| Compound | Space group | System | Method | Remark | Result |
|---|---|---|---|---|---|
| beta-Si3N4 | P63/m | C on N's site next to C on Si's site, charge 0, Cs symmetry, local vibrational mode: the 3rd highest of 3, in a phonon gap | r2SCAN | its lab check passed, but had no case like this; may lie within the host's longitudinal optical band | harmonic vibrational frequency 763 cm-1; mode wavenumber in the harmonic approximation (one N 1.55 Å from the defect's C labelled as ¹⁵N rather than ¹⁴N) 755 cm-1 |
| α-cristobalite SiO2(101) with 4.9 single silanols per nm² | - | band of the torsion of NH2 bonded to Hf (mixed with the motion of the slab's own bonds; one mode per cell) at the reacting site after the step O-HfCl3* + NH3 → O-HfCl2(NH2)* + HCl (earlier: HfCl4 binds at O-H and loses Cl as HCl), 1.6 nm² cell | PBEsol | such values missed their lab check in r2SCAN+rVV10; the product may have lower forms; less sure, as it couples to atoms that were held | harmonic frequency 417 cm-1 |
| HfO2 | Pca21, #29 | (H_i + Al_Hf) complex, charge -2, C1 symmetry, local vibrational mode: the highest of 3 | RPBE at r2SCAN's lattice | - | harmonic frequency calculated in the 96-atom host supercell with one k-point 1547 cm-1 |
| clean 2×1-reconstructed Si(001) surface | - | band of the antisymmetric deformation of SiH3 bonded to Ge (2 modes per cell) at the reacting site after the step SiH4(g) → SiH3* + H* (at neighbouring atoms of two dimers in one row (bare Si and bare Ge)), cell area 2.4 nm² | rev-vdW-DF2 | the product may have lower forms | intensity-weighted average harmonic wavenumber 905 cm-1 |